amorphous Ta70Sc15Zr15 oxide
functional: r2SCAN meta-GGA
remark: a learned potential made the glass
static relative permittivity: 20.4